Computed values

| compound | symmetry | system | functional | result |
|---|---|---|---|---|
| SrMnF₆(112̄0) slab | R3̄m | terminated by 2 F over SrMnF₂ | r²SCAN+U | outward relaxation of surface F atoms relative to the slab center 0.05 Å |
| V₂S(001) slab | P4/nmm | terminated by S over V | r²SCAN+rVV10 | energy per unit area to cleave the crystal 36.6 meV/Å²; azimuthally averaged tensile surface stress 0.1 N/m |
| Mg₅Rh(201̄) slab | C2/m | terminated by a half layer of Mg over Mg and Mg | r2SCAN | outward relaxation of surface Mg atoms relative to the slab center -0.01 Å |
| rutile TiO2 | P42/mnm | Pt on Ti's site | r²SCAN with HSE06 band edges | ZPL energy for electron capture by the +1 charge state 2.59 eV; relaxation energy for electron capture in charge state +1 0.50 eV; average phonon energy for electron capture in charge state +1 82 meV; Huang–Rhys factor S (lower bound, electron capture, q = +1) 6.1; classical ΔEb for nonradiative electron capture at charge +1 2.17 eV; free-to-bound emission peak (radiative electron capture, initial q = +1) 2.09 eV |